Relaxed structures from a DFT study of interstitial K in Zn4SeS3 (P-43m)

They can include metastable forms and reference structures, such as a clean host or a free molecule. Learned potentials proposed many of the starting structures, and made any amorphous part.

A periodic cell (KS36Se12Zn48, charge +1), relaxed in r2SCAN:
97
Lattice="5.4591 10.9182 5.4591 5.4591 5.4591 -10.9182 -5.4591 10.9182 -5.4591" pbc="T T T"
Zn 1.199 17.954 -14.813
S 0.007 13.662 -13.654
S 2.731 10.91 -13.641
S 2.74 16.394 -13.572
Zn 4.046 12.262 -12.282
Zn 1.393 14.964 -12.292
Zn 4.086 17.804 -12.277
Zn 4.005 23.198 -12.29
Se 5.472 10.906 -10.898
S 2.763 13.655 -10.927
Se 0.006 16.398 -10.92
S 2.738 19.123 -10.897
Se 5.451 21.839 -10.916
Zn 1.444 12.297 -9.576
Zn -1.419 15.005 -9.567
Zn 4.007 9.562 -9.542
Zn 6.862 12.317 -9.506
Zn 4.081 14.988 -9.515
Zn 1.411 17.787 -9.508
Zn 4.06 20.459 -9.502
Zn 6.85 23.21 -9.505
S 0.118 13.753 -8.3
S -0.01 8.205 -8.178
S 8.165 10.902 -8.18
S 2.735 10.951 -8.182
S 5.466 13.648 -8.191
S 2.764 16.404 -8.197
S 8.166 16.379 -8.206
S 0.006 19.108 -8.184
S 5.46 19.118 -8.196
S 2.729 21.849 -8.175
S 5.34 8.298 -8.079
Zn -1.199 12.487 -7.027
Zn 1.445 9.495 -6.883
Zn 1.47 15.013 -6.854
Zn 6.848 14.983 -6.863
Zn 4.086 17.79 -6.855
Zn 9.457 17.813 -6.896
Zn 1.398 20.447 -6.86
Zn 6.845 20.436 -6.87
Zn 4.065 23.256 -6.863
Zn 4.005 6.838 -6.819
Zn 6.865 9.55 -6.797
Zn 4.08 12.333 -6.844
K -2.729 10.92 -5.457
S 8.16 13.639 -5.46
S -2.731 13.72 -5.457
Se -0.001 16.355 -5.49
Se 5.474 16.391 -5.456
Se 10.786 16.389 -5.453
S 2.725 19.102 -5.474
S 8.167 19.122 -5.458
Se 5.454 21.84 -5.472
S 2.728 8.193 -5.426
Se 0.132 10.937 -5.449
Se 5.452 10.939 -5.426
S 2.755 13.667 -5.449
Zn 1.437 6.802 -4.079
Zn 4.08 14.998 -4.056
Zn 1.413 17.733 -4.118
Zn 4.056 20.427 -4.09
Zn 4.067 9.529 -4.035
Zn 6.854 12.324 -4.031
Zn 1.458 12.367 -4.013
Zn 9.456 14.95 -4.029
Zn -1.385 15.006 -4.041
Zn 6.849 17.793 -4.047
Zn -1.173 9.391 -3.873
S -0.109 19.002 -2.833
S 2.722 21.852 -2.799
S 2.749 5.443 -2.726
S 2.749 10.929 -2.703
S 0.004 13.665 -2.72
S 5.451 13.657 -2.721
S 2.722 16.377 -2.745
S 8.163 16.383 -2.715
S 0.112 8.079 -2.621
Zn 1.183 20.271 -1.542
Zn 1.38 4.074 -1.42
Zn 4.072 6.855 -1.413
Zn 1.447 9.537 -1.358
Zn 4.065 12.341 -1.382
Zn 1.403 14.996 -1.394
Zn 6.835 14.979 -1.4
Zn 4.062 17.751 -1.421
S 2.733 8.163 -0.001
Se 0.016 10.921 0.009
Se 5.453 10.921 -0.003
S 2.724 13.664 0.001
S 8.182 13.659 -0.016
Se 5.45 16.374 0.004
S 2.733 19.045 0.005
Zn 4.012 9.544 1.359
Zn 1.397 12.338 1.395
Zn 6.836 12.345 1.367
Zn 4.049 14.977 1.395
S 5.447 13.652 2.729

A periodic cell (KS36Se12Zn48, charge -1), relaxed in r2SCAN:
97
Lattice="5.4591 10.9182 5.4591 5.4591 5.4591 -10.9182 -5.4591 10.9182 -5.4591" pbc="T T T"
Zn 2.068 19.005 -14.243
S 2.737 10.947 -13.631
Zn 4.08 12.318 -12.277
Zn 1.399 14.813 -12.251
Zn 4.043 23.202 -12.293
Se -0.016 10.93 -10.9
Se 0.06 16.366 -10.949
S 2.763 13.548 -10.808
S 2.723 19.142 -10.812
Zn -1.343 14.975 -9.561
Zn 4.133 15.029 -9.596
Zn 4.003 9.551 -9.546
Zn 1.435 12.25 -9.485
Zn 1.422 17.77 -9.493
Zn 4.08 20.434 -9.475
S 0.017 8.205 -8.184
S 8.183 10.917 -8.179
S 5.461 13.65 -8.211
S 0.096 13.678 -8.244
S 2.781 16.383 -8.193
S 0.006 19.1 -8.176
S 5.498 19.119 -8.176
S 2.717 21.83 -8.161
S 5.413 24.534 -8.192
S 5.308 8.311 -8.135
S -2.745 10.917 -8.127
S 2.718 10.901 -8.143
Zn -1.281 12.405 -6.957
Zn 4.08 6.819 -6.876
Zn 4.067 12.334 -6.89
Zn 1.463 14.999 -6.87
Zn 6.854 14.963 -6.878
Zn 4.099 17.79 -6.865
Zn 9.428 17.782 -6.927
Zn 6.852 20.468 -6.855
Zn 1.418 9.502 -6.824
Zn 1.396 20.419 -6.841
Zn 4.027 23.229 -6.848
Zn 6.83 9.559 -6.704
S -2.567 13.907 -5.689
Se 10.649 16.269 -5.586
Se 0.011 5.476 -5.45
S 2.767 8.174 -5.463
S 2.757 13.645 -5.474
S 8.122 13.581 -5.462
Se 0.068 16.414 -5.492
Se 5.478 16.376 -5.454
S 2.769 19.122 -5.452
S 8.162 19.124 -5.478
S 2.724 2.734 -5.437
Se 0.011 10.894 -5.429
Se 5.4 10.962 -5.401
K -3.048 11.212 -4.856
Zn 1.525 6.791 -4.101
Zn 1.462 12.3 -4.051
Zn 9.437 14.922 -4.073
Zn 4.077 14.965 -4.067
Zn 1.47 17.756 -4.085
Zn 6.874 17.781 -4.055
Zn -1.167 9.188 -3.979
Zn 4.05 9.498 -4.024
Zn 6.837 12.298 -4.011
Zn -1.254 15.007 -4.034
Zn 4.057 20.46 -4.028
S 2.823 5.453 -2.777
S -0.047 19.003 -2.811
S 0.218 7.999 -2.651
S 2.745 10.9 -2.693
S 5.451 13.645 -2.701
S 0.152 13.672 -2.741
S 2.776 16.385 -2.732
S 8.169 16.359 -2.718
S -2.3 10.297 -2.335
Zn -1.808 12.539 -1.846
Zn 1.385 4.132 -1.508
Zn 1.197 20.363 -1.482
Zn 4.069 6.865 -1.388
Zn 4.063 12.313 -1.365
Zn 1.463 14.978 -1.381
Zn 6.843 14.976 -1.383
Zn 4.08 17.788 -1.414
Zn 1.356 9.573 -1.318
Se -0.069 11.049 -0.087
Se 0.019 5.436 0.008
S 2.726 8.179 -0.001
Se 5.473 10.908 0.028
S 2.758 13.656 0.035
Se 0.019 16.366 0.011
S 2.725 19.099 -0.033
Zn 1.352 12.281 1.343
Zn 1.412 6.856 1.408
Zn 4.031 9.507 1.389
Zn 6.864 12.32 1.433
Zn 4.059 15.007 1.412
Zn 1.403 17.79 1.404
S 2.676 10.9 2.673
S 5.435 13.657 2.723

A periodic cell (KS36Se12Zn48, atomic moments summing to 0.6 μB), relaxed in r2SCAN:
97
Lattice="5.4591 10.9182 5.4591 5.4591 5.4591 -10.9182 -5.4591 10.9182 -5.4591" pbc="T T T"
Se 0.011 16.363 -16.34
Zn 1.412 17.762 -14.948
S 0.106 13.618 -13.672
S 2.72 10.941 -13.622
S 2.73 21.829 -13.633
Zn 1.455 14.955 -12.299
Se 0.035 10.987 -10.965
S 2.717 8.185 -10.892
Se 5.461 10.921 -10.884
S 2.776 13.642 -10.884
Se 0.072 16.339 -10.884
S 2.749 19.095 -10.934
Zn 4.078 20.437 -9.56
Zn 4.071 9.499 -9.496
Zn 1.422 12.324 -9.504
Zn 6.868 12.317 -9.502
Zn -1.372 14.983 -9.495
Zn 4.092 14.978 -9.494
Zn 1.445 17.772 -9.506
Zn 6.862 17.773 -9.504
S 2.738 21.86 -8.279
S 2.906 5.296 -8.191
S 5.457 8.162 -8.167
S 2.723 10.878 -8.157
S 5.478 13.646 -8.166
S 0.026 13.653 -8.164
S 2.772 16.383 -8.171
S 8.187 16.379 -8.173
S 5.463 19.121 -8.197
S -2.969 11.185 -8.129
S 0.05 19.083 -8.148
S 0.691 7.505 -7.562
Zn 4.053 12.311 -6.87
Zn 1.423 15.004 -6.85
Zn 6.852 20.44 -6.856
Zn 1.383 20.479 -6.901
Zn 4.076 23.28 -6.942
Zn 4.099 6.779 -6.826
Zn 6.85 9.503 -6.849
Zn -1.421 12.38 -6.841
Zn 6.86 14.991 -6.842
Zn 9.499 17.735 -6.79
Zn 4.076 17.808 -6.845
Zn 1.627 9.411 -6.68
S 2.75 2.773 -5.461
Se 0.017 10.874 -5.533
Se 5.458 10.92 -5.459
S 8.21 13.646 -5.487
S 2.743 13.652 -5.464
S 2.708 19.103 -5.485
S -2.721 13.661 -5.396
Se 0.023 16.367 -5.417
Se 5.479 16.4 -5.442
Se 0.027 5.286 -5.273
S 2.917 8.112 -5.275
Zn 2.946 21.579 -5.078
Zn -1.376 9.496 -4.091
Zn 1.393 12.306 -4.108
Zn 6.849 12.352 -4.102
Zn 9.615 14.864 -4.083
Zn 4.071 14.987 -4.068
Zn 1.431 17.787 -4.053
Zn 1.438 6.811 -4.012
Zn 4.148 9.533 -3.969
Zn -1.382 14.98 -4.02
Zn 7.026 17.629 -4.038
K 4.488 20.183 -3.206
S 2.714 10.923 -2.752
S -0.001 19.115 -2.752
S 2.766 5.427 -2.664
S 0.01 8.175 -2.737
S -2.696 10.89 -2.738
S 0.016 13.621 -2.737
S 5.467 13.668 -2.732
S 2.769 16.384 -2.711
S -0.083 2.765 -2.608
Zn -1.375 6.855 -1.381
Zn 4.089 6.85 -1.36
Zn 1.395 9.515 -1.417
Zn -1.381 12.29 -1.403
Zn 3.993 12.373 -1.444
Zn 1.396 14.979 -1.428
Zn 6.882 15.012 -1.406
Zn -1.394 17.773 -1.423
Zn 1.355 20.468 -1.423
Zn 1.407 4.062 -1.342
Zn 4.156 17.587 -1.25
S 2.776 19.11 -0.086
S 2.723 8.182 -0.003
Se 0.018 10.911 0.011
Se 5.364 10.967 -0.032
S 2.693 13.659 0.008
Se 0.02 16.388 -0.028
Zn 1.464 17.769 1.347
Zn 4.032 9.521 1.394
Zn 6.665 12.524 1.354
Zn 3.972 14.917 1.5

A periodic cell (KS36Se12Zn48, charge +1), relaxed in r2SCAN:
97
Lattice="5.4591 10.9182 5.4591 5.4591 5.4591 -10.9182 -5.4591 10.9182 -5.4591" pbc="T T T"
S 2.726 10.945 -13.641
S 2.714 16.42 -13.625
Zn 1.394 14.971 -12.341
Zn 4.092 23.264 -12.281
Se 5.463 5.481 -10.908
S 2.717 13.66 -10.922
Se 0.002 16.318 -10.882
Se 5.46 21.844 -10.897
S 2.976 18.942 -10.69
Zn 3.927 9.602 -9.638
Zn 1.351 12.351 -9.54
Zn 4.089 14.945 -9.546
Zn -1.44 14.957 -9.494
Zn 6.871 17.778 -9.493
Zn 4.139 20.432 -9.432
Zn 1.664 17.569 -9.322
S 5.336 8.239 -8.353
S -0.007 8.204 -8.187
S 2.686 10.966 -8.201
S -0.026 13.651 -8.173
S 5.481 13.65 -8.197
S 0.026 19.108 -8.163
S 2.729 21.845 -8.193
S 5.451 24.568 -8.191
S 5.512 19.093 -8.119
S 2.84 16.207 -8.018
Zn 6.361 10.181 -7.528
Zn 3.859 6.679 -6.889
Zn 1.372 9.544 -6.867
Zn -1.418 12.306 -6.865
Zn 3.929 12.461 -6.905
Zn 6.867 15.002 -6.863
Zn 6.864 20.473 -6.852
Zn 4.037 23.251 -6.861
Zn 1.331 14.932 -6.785
Zn 4.099 17.787 -6.811
Zn 1.41 20.463 -6.841
K 5.752 8.293 -5.578
Se -0.002 5.479 -5.455
Se 5.363 11.126 -5.479
S -2.731 13.665 -5.477
S 8.191 13.662 -5.472
S 2.731 19.111 -5.458
S 8.148 19.102 -5.483
Se 5.436 21.852 -5.466
S -2.732 8.219 -5.445
S 2.722 8.219 -5.448
Se -0.01 10.934 -5.448
S 2.679 13.674 -5.392
Se 5.459 16.349 -5.432
Se -0.004 16.403 -5.435
Zn -4.036 12.345 -4.082
Zn -1.383 14.946 -4.085
Zn 9.546 14.954 -4.09
Zn 6.815 17.795 -4.078
Zn 4.048 20.445 -4.066
Zn 1.379 6.875 -4.043
Zn -1.421 9.557 -4.044
Zn 1.342 12.346 -4.032
Zn 6.903 12.367 -4.035
Zn 4.048 14.993 -4.018
Zn 1.414 17.789 -4.04
Zn 3.938 9.646 -3.91
S 8.107 16.299 -2.798
S -0.003 2.753 -2.719
S 2.722 5.482 -2.726
S -0.013 8.216 -2.736
S 2.659 10.998 -2.651
S 5.439 13.636 -2.715
S -0.02 13.673 -2.697
S 2.732 16.399 -2.703
S 0.013 19.12 -2.717
S 2.723 21.84 -2.73
Zn 1.391 4.084 -1.4
Zn -1.415 6.892 -1.417
Zn 4.074 6.856 -1.405
Zn 1.377 9.502 -1.387
Zn -1.358 12.294 -1.358
Zn 6.813 14.944 -1.371
Zn 1.403 15.001 -1.38
Zn 4.054 17.809 -1.38
Zn 1.402 20.458 -1.389
Zn 4.053 12.357 -1.342
Se -0.005 5.509 -0.013
S 2.78 8.239 -0.042
Se 0.041 10.89 0.028
Se 5.464 10.938 0.012
S 8.171 13.649 0.01
S 2.721 13.677 0.033
Zn 1.424 6.974 1.297
Zn 4.084 9.538 1.416
Zn 6.853 12.329 1.423
Zn 4.058 15.008 1.417
Zn 1.403 17.797 1.397
S 2.796 5.58 2.619
S 2.752 10.923 2.743
Zn 4.07 12.335 4.064

A periodic cell (KS18Se6Zn24, charge +1), relaxed in r2SCAN with forces of up to 0.15 eV/Å left:
49
Lattice="-5.4591 -5.4591 5.4591 -5.4591 5.4591 5.4591 -5.4591 0 -10.9182" pbc="T T T"
Zn -7.569 0.791 -6.434
S -8.2 -2.756 -5.542
Se -5.5 -0.189 -5.417
S -8.366 2.74 -5.422
Zn -9.548 -4.039 -4.141
Zn -9.656 1.366 -4.062
Zn -6.887 -1.572 -4.04
Zn -3.933 1.263 -3.95
S -10.756 -2.532 -2.993
S -8.045 0.14 -2.888
S -10.981 2.7 -2.752
S -2.683 -0.12 -2.702
Zn -9.35 -1.177 -1.649
Zn -12.379 1.368 -1.461
Zn -6.864 -4.069 -1.361
Zn -4.082 -1.465 -1.386
Zn -6.801 1.448 -1.408
Zn -9.564 3.984 -1.444
K -11.047 -2.828 -0.308
S -8.186 -2.7 -0.039
Se -5.453 -0.01 -0.043
Se -10.912 0.067 -0.035
S -8.198 2.722 -0.045
Zn -4.074 1.417 1.34
Zn -6.833 4.015 1.329
Zn -6.848 -1.393 1.368
Zn -9.502 1.409 1.392
Zn -12.389 -1.201 1.563
S -2.86 -0.143 2.611
S -5.524 -2.809 2.665
S -10.888 -2.707 2.695
S -8.178 -0.005 2.682
S -10.926 2.664 2.747
S -5.467 2.702 2.672
S -13.761 0.07 2.792
Zn -4.165 -1.529 3.998
Zn -9.47 -1.389 4.028
Zn -6.869 1.397 3.999
Zn -4.119 4.062 3.973
Zn -6.87 -4.089 4.062
S -8.183 -2.742 5.418
Se -10.912 -0.04 5.415
Se -5.471 -0.004 5.351
S -8.202 2.672 5.431
Se -5.47 5.43 5.438
Zn -6.866 -1.376 6.773
Zn -9.531 1.356 6.823
Zn -6.861 4 6.789
S -8.211 -0.033 8.137

A periodic cell (KS36Se12Zn48, charge -1), relaxed in r2SCAN:
97
Lattice="5.4591 10.9182 5.4591 5.4591 5.4591 -10.9182 -5.4591 10.9182 -5.4591" pbc="T T T"
S 2.72 10.914 -13.625
S -0.011 13.643 -13.626
S 2.708 16.362 -13.641
Zn 4.031 12.317 -12.315
Zn 1.378 14.975 -12.311
S 2.77 8.205 -10.914
Se 0.013 10.909 -10.895
Se 5.444 10.939 -10.902
S -2.7 13.656 -10.883
S 2.723 13.655 -10.902
Se 0.009 16.394 -10.915
S 2.766 19.096 -10.928
Se 5.404 21.881 -10.865
Zn 4.117 14.981 -9.573
Zn 1.523 17.711 -9.567
Zn 4.057 9.547 -9.493
Zn 1.404 12.321 -9.489
Zn -1.4 15.007 -9.51
Zn 4.053 20.419 -9.488
Zn 6.839 23.218 -9.476
S 2.769 5.464 -8.192
S 5.473 8.206 -8.188
S -0.024 13.657 -8.198
S 5.549 13.685 -8.247
S 2.822 16.374 -8.245
S 5.471 19.103 -8.183
S 2.745 21.817 -8.157
S 2.713 10.921 -8.129
S 8.172 10.915 -8.145
S 0.222 18.917 -8.112
Zn 4.175 12.403 -6.966
Zn 1.383 15.057 -6.975
Zn 4.074 6.869 -6.877
Zn 1.2 9.459 -6.927
Zn -1.486 12.325 -6.923
Zn 6.924 15 -6.874
Zn 4.07 17.789 -6.861
Zn 6.877 9.504 -6.832
Zn 6.857 20.422 -6.845
Zn 1.36 20.494 -6.772
Zn 4.06 23.23 -6.828
S 2.888 13.915 -5.696
Se -0.256 10.829 -5.569
S 2.731 8.188 -5.487
Se -5.442 10.916 -5.458
S 8.212 13.648 -5.474
S -2.76 13.667 -5.482
Se 0.018 16.357 -5.453
Se 5.53 16.423 -5.502
S 2.733 19.097 -5.465
Se 0.02 5.449 -5.45
Se 5.474 10.899 -5.436
K 2.424 11.217 -4.838
Zn 1.403 6.875 -4.059
Zn -1.48 9.467 -4.077
Zn -4.047 12.324 -4.06
Zn -1.472 15.023 -4.092
Zn 9.534 14.967 -4.069
Zn 1.413 17.779 -4.056
Zn 6.928 17.76 -4.085
Zn 4.035 20.423 -4.072
Zn 4.306 9.198 -3.979
Zn 6.918 12.303 -4.049
Zn 4.214 15.022 -4.044
Zn 2.027 13.586 -3.386
S 5.421 19.012 -2.802
S 0.004 19.106 -2.75
S 2.689 21.813 -2.777
S 0.041 2.743 -2.718
S 2.739 5.491 -2.716
S -0.041 8.165 -2.738
S 5.598 13.673 -2.744
S -0.167 13.79 -2.681
S 2.726 16.379 -2.726
S 3.197 10.311 -2.318
Zn 3.589 12.58 -1.904
Zn 1.392 4.096 -1.397
Zn 4.08 6.863 -1.361
Zn 1.411 9.376 -1.355
Zn -1.381 12.283 -1.424
Zn 6.916 14.973 -1.379
Zn 4.045 17.745 -1.377
Zn -1.391 17.797 -1.426
Zn 1.396 20.421 -1.421
Zn 1.377 15.014 -1.249
Se 5.407 11.05 -0.074
Se 0.062 10.913 -0.042
S 2.668 19.043 -0.005
S 2.763 8.1 0.102
S 2.729 13.68 0.097
Zn 4.146 9.572 1.322
Zn 1.435 6.808 1.429
Zn 1.427 12.31 1.419
Zn 6.825 12.276 1.357
Zn 4.083 14.973 1.441
S 2.782 10.923 2.721
Zn 4.099 12.332 4.048

A periodic cell (KS18Se6Zn24, charge -1), relaxed in r2SCAN:
49
Lattice="-5.4591 -5.4591 5.4591 -5.4591 5.4591 5.4591 -5.4591 0 -10.9182" pbc="T T T"
S -8.112 -0.008 -8.21
Zn -6.77 1.357 -6.885
Zn -9.441 -1.375 -6.849
Se -10.89 0.008 -5.467
Se -5.378 0.049 -5.452
S -8.116 2.653 -5.496
S -8.148 -2.698 -5.428
Zn -6.789 -1.362 -4.107
Zn -9.47 1.384 -4.087
Zn -9.409 -4.028 -3.977
Zn -12.244 -1.305 -3.953
Zn -12.078 3.974 -3.946
S -2.928 -0.411 -3.035
S -8.172 -0.045 -2.781
S -5.586 2.746 -2.751
S -10.868 -2.718 -2.723
S -13.587 0.075 -2.643
S -10.826 2.619 -2.621
Zn -4.156 -1.634 -1.518
Zn -6.868 1.339 -1.472
Zn -14.861 -1.422 -1.397
Zn -9.496 -1.391 -1.421
Zn -6.875 -4.122 -1.32
Zn -12.285 1.388 -1.28
Zn -9.476 4.045 -1.344
K -2.341 0.408 -0.429
S -8.149 -2.674 -0.058
Se -5.373 0.043 -0.064
S -8.148 2.627 -0.071
Se -10.885 -0.046 0.039
Se -16.043 -0.133 0.176
Zn -6.782 -1.29 1.318
Zn -6.777 3.962 1.284
Zn -12.382 -1.396 1.387
Zn -9.494 1.424 1.389
Zn -9.414 -3.946 1.537
Zn -4.161 1.496 1.611
S -5.287 -2.631 2.664
S -8.148 0.087 2.714
S -11.041 2.604 2.68
S -13.617 -0.025 2.801
S -5.517 2.78 2.866
Zn -7.588 -3.044 3.062
Zn -9.429 -1.518 3.968
Zn -6.899 1.425 4.13
Se -10.851 -0.014 5.43
S -8.162 2.763 5.522
S -8.383 -2.44 5.862
Zn -9.481 1.367 6.874

A periodic cell (KS18Se6Zn24, atomic moments summing to 0.6 μB), relaxed in r2SCAN with forces of up to 0.11 eV/Å left:
49
Lattice="-5.4591 -5.4591 5.4591 -5.4591 5.4591 5.4591 -5.4591 0 -10.9182" pbc="T T T"
Zn -6.755 -1.304 -9.601
S -8.192 -0.074 -8.178
Zn -6.878 1.37 -6.866
Zn -9.623 -1.289 -6.738
Se -5.439 0.038 -5.452
S -8.204 2.658 -5.472
S -8.289 -2.51 -5.205
Zn -9.542 -4.053 -4.057
Zn -9.485 1.364 -4.035
Zn -6.797 -1.29 -3.905
S -2.731 -0.07 -2.763
S -10.68 2.916 -2.818
S -10.951 -2.786 -2.724
S -5.501 2.667 -2.749
S -8.21 0.022 -2.634
K -13.293 1.958 -2.34
Zn -6.909 -4.012 -1.459
Zn -9.554 -1.441 -1.393
Zn -9.363 4.173 -1.364
Zn -4.016 -1.421 -1.349
Zn -6.846 1.385 -1.346
Zn -11.272 2.395 -0.4
Se -11.026 -0.061 -0.084
S -8.187 -2.743 0.005
Se -5.462 -0.053 0.012
S -8.197 2.665 0.03
Zn -9.506 -4.061 1.406
Zn -12.345 -1.45 1.374
Zn -6.856 -1.432 1.413
Zn -9.575 1.278 1.403
Zn -4.072 1.337 1.41
Zn -6.863 3.948 1.435
S -5.421 -2.773 2.7
S -8.247 -0.098 2.741
S -13.615 0.041 2.659
S -5.573 2.545 2.751
S -10.87 2.72 2.791
Zn -6.857 -4.121 3.959
Zn -9.547 -1.517 4.052
Zn -6.984 1.309 4.088
Zn -4.148 3.863 4.051
Se -11.111 -0.145 5.294
S -8.21 -2.898 5.364
S -8.217 2.672 5.528
Se -5.568 0.017 5.557
Zn -9.752 1.175 6.65
Zn -6.898 -1.585 6.796
S -8.585 -0.515 7.823
Se -10.858 0.018 10.819

A periodic cell (KS18Se6Zn24, charge +1), relaxed in HSE06:
49
Lattice="-5.4591 -5.4591 5.4591 -5.4591 5.4591 5.4591 -5.4591 0 -10.9182" pbc="T T T"
Zn -6.886 1.354 -6.84
S -8.184 -2.663 -5.464
Se -5.446 -0.007 -5.466
S -8.188 2.683 -5.462
Zn -6.829 -1.387 -4.052
Zn -9.483 1.353 -4.078
Zn -9.708 -3.873 -3.906
S -10.808 2.843 -2.849
S -8.165 -0.009 -2.732
S -2.722 -0.022 -2.744
S -11.02 -2.618 -2.616
S -5.347 2.61 -2.623
Zn -12.122 1.573 -1.575
Zn -6.82 -4.026 -1.376
Zn -9.442 -1.39 -1.372
Zn -4.054 -1.404 -1.419
Zn -6.868 1.35 -1.356
Zn -9.473 4.085 -1.373
S -8.165 -2.735 0.016
K -13.643 -0.001 -0.003
Se -10.8 0.025 0.015
Se -5.458 -0.048 -0.004
Se -0.108 0.027 -0.016
S -8.181 2.722 -0.013
Zn -9.473 -4.101 1.369
Zn -6.855 -1.405 1.419
Zn -1.47 -1.389 1.37
Zn -4.046 1.346 1.353
Zn -9.467 1.436 1.444
Zn -6.883 4.074 1.357
Zn -12.09 -1.528 1.588
S -5.563 2.607 2.619
S -5.461 -2.726 2.732
S -8.196 -0.025 2.736
S -2.743 -0.006 2.731
S -10.907 2.737 2.725
S -13.616 0.029 2.786
Zn -4.283 3.899 3.905
Zn -6.903 -4.027 4.009
Zn -9.484 -1.39 4.105
Zn -4.08 -1.385 4.05
Zn -6.902 1.353 4.08
S -8.201 2.721 5.439
S -8.185 -2.742 5.472
Se -10.915 -0.002 5.457
Se -5.463 -0.002 5.462
Zn -6.898 -1.37 6.832
Zn -9.547 1.43 6.833
S -8.213 0.03 8.131

A periodic cell (KS18Se6Zn24, net moment 1 μB), relaxed in HSE06 with forces of up to 0.13 eV/Å left:
49
Lattice="-5.4591 -5.4591 5.4591 -5.4591 5.4591 5.4591 -5.4591 0 -10.9182" pbc="T T T"
S -8.014 -0.182 -8.222
Zn -9.469 -1.402 -6.867
Zn -6.878 1.337 -6.857
S -8.169 -2.747 -5.457
Se -5.465 -0.011 -5.445
Se -10.854 -0.172 -5.302
S -8 2.691 -5.296
Zn -9.574 -4.046 -4.128
Zn -6.864 -1.408 -4.059
Zn -9.433 1.335 -4.059
Zn -12.197 3.969 -4.148
Zn -12.327 -1.46 -3.935
S -5.442 -2.701 -2.753
S -10.886 2.64 -2.782
S -10.909 -2.786 -2.672
S -8.133 -0.023 -2.689
S -2.982 0.274 -2.66
Zn -9.58 4.027 -1.491
Zn -6.894 -3.968 -1.442
Zn -9.539 -1.357 -1.406
Zn -4.102 -1.358 -1.401
Zn -12.31 1.395 -1.398
Zn -6.857 1.427 -1.358
Zn -14.747 -1.472 -1.241
S -8.216 -2.636 0.016
Se -10.907 0.031 0.021
Se -5.45 0.028 0.036
S -8.218 2.754 -0.02
Zn -8.002 5.207 0.377
Zn -9.722 -3.821 1.384
Zn -6.845 -1.362 1.419
Zn -3.887 1.248 1.403
Zn -9.489 1.421 1.405
Zn -12.287 -1.29 1.483
K -6.375 3.882 2.234
S -5.427 -2.706 2.709
S -13.707 0.064 2.697
S -8.146 0.026 2.754
S -10.966 -2.588 2.851
S -4.756 2.063 3.342
Zn -6.877 -3.968 4.038
Zn -9.463 -1.343 4.121
Zn -6.745 1.217 4.194
Se -10.878 0.125 5.396
S -8.116 2.736 5.357
S -8.168 -2.719 5.518
Zn -9.469 1.463 6.814
S -8.205 0.007 8.205
Se -10.909 -0.023 10.798

A periodic cell (KS18Se6Zn24, charge -1), relaxed in HSE06 with forces of up to 0.13 eV/Å left:
49
Lattice="-5.4591 -5.4591 5.4591 -5.4591 5.4591 5.4591 -5.4591 0 -10.9182" pbc="T T T"
Zn -6.846 1.394 -6.938
S -8.007 -2.444 -5.697
Se -5.357 0.06 -5.569
S -8.175 2.72 -5.525
Zn -6.659 -1.319 -4.081
Zn -9.455 1.398 -4.108
Zn -8.871 -2.809 -3.384
S -2.678 -0.081 -2.774
S -8.162 0.008 -2.755
S -10.864 2.731 -2.815
S -11.081 -2.532 -2.701
S -5.244 2.506 -2.664
Zn -7.277 -3.824 -1.872
Zn -12.223 1.465 -1.513
Zn -3.979 -1.425 -1.384
Zn -6.84 1.376 -1.378
Zn -9.525 -1.345 -1.276
Zn -9.492 3.904 -1.337
Se -0.256 -0.106 -0.128
Se -5.438 -0.061 -0.014
S -8.156 -2.678 0.065
Se -10.95 0.018 0.073
S -8.183 2.575 0.088
K -13.965 0.294 0.618
Zn -9.363 -4.146 1.344
Zn -4.044 1.385 1.308
Zn -6.812 4.05 1.289
Zn -6.834 -1.397 1.444
Zn -12.075 -1.755 1.457
Zn -9.488 1.328 1.505
S -5.504 2.625 2.632
S -2.735 0.037 2.66
S -10.802 2.767 2.722
S -5.463 -2.725 2.756
S -8.183 -0.066 2.799
S -13.175 -0.629 3.12
Zn -6.934 -4.032 4.007
Zn -4.1 -1.306 3.981
Zn -4.262 3.981 3.969
Zn -9.607 -1.357 4.138
Zn -6.891 1.395 4.065
S -8.205 -2.689 5.446
Se -11.015 0.111 5.394
Se -5.472 0.024 5.463
S -8.229 2.643 5.499
Zn -6.974 -1.296 6.848
Zn -6.928 4.012 6.841
Zn -9.614 1.334 6.864
S -8.271 0.036 8.264

A periodic cell (KS18Se6Zn24, net moment 1 μB), relaxed in HSE06 with forces of up to 0.16 eV/Å left:
49
Lattice="-5.4591 -5.4591 5.4591 -5.4591 5.4591 5.4591 -5.4591 0 -10.9182" pbc="T T T"
S -8.181 0.034 -8.173
Zn -6.905 1.405 -6.787
Se -5.447 0 -5.457
Se -10.929 0.031 -5.409
S -8.183 2.745 -5.396
S -8.351 -2.549 -5.31
Zn -6.824 -1.371 -4.027
Zn -9.487 1.373 -4.013
Zn -9.678 -3.959 -3.888
S -8.152 -0.005 -2.685
S -2.706 -0.049 -2.734
S -10.83 2.771 -2.743
S -10.998 -2.658 -2.605
S -5.346 2.545 -2.568
Zn -13.034 2.267 -2.185
Zn -9.408 -1.452 -1.357
Zn -4.076 -1.407 -1.421
Zn -9.487 4.07 -1.378
Zn -6.874 1.329 -1.29
K -13.303 0.207 -0.217
S -8.11 -2.831 -0.002
Se -5.453 -0.077 0.046
Se -16.344 0.001 -0.015
S -8.183 2.728 0.018
Se -10.621 -0.171 0.198
Zn -9.463 -4.114 1.391
Zn -6.897 -1.436 1.421
Zn -1.383 -1.365 1.38
Zn -4.049 1.367 1.38
Zn -6.849 4.059 1.369
Zn -9.428 1.4 1.485
Zn -12.047 -1.571 1.583
S -5.503 -2.745 2.739
S -13.622 -0.032 2.703
S -5.563 2.602 2.669
S -10.907 2.716 2.722
S -8.151 -0.043 2.806
Zn -4.208 3.874 3.945
Zn -6.862 -4.105 4.041
Zn -4.14 -1.335 4.028
Zn -12.282 1.345 4.016
Zn -9.464 -1.439 4.114
Zn -6.9 1.367 4.128
Se -10.913 -0.029 5.424
S -8.198 2.764 5.439
S -8.151 -2.805 5.461
Zn -6.866 -1.426 6.833
Zn -9.572 1.446 6.81
S -8.362 -0.144 8.022
